Q: What does r2SCAN with HSE06 band edges give for N on the Ga site (N_Ga) in wurtzite GaN in P63mc, No. 186?
A: The (2+/+) CTL above the VBM is 0.74 eV, the (2+/+) CTL below the CBM is 2.46 eV, the (+/0) CTL above the VBM is 1.95 eV and the (+/0) CTL below the CBM is 1.25 eV.

Q: What does r²SCAN give for the neutral Yb vacancy (V_Yb) in B2 YbTl (Yb-rich limit)?
A: The formation energy is 1.72 eV.

Task: estimate the r²SCAN result for the neutral In vacancy (V_In) in InGa7As8 in F-43m, No. 216 (In-rich limit).
Answer: formation energy before geometry optimization 3.92 eV

Q: What does r2SCAN+U give for a (100) slab of Ni2TiO4 in Fd-3m, No. 227 (outermost layer half a plane of Ni2O4, subsurface Ti)?
A: The local moment on the nickel atoms nearest the surface is 1.54 Bohr magnetons.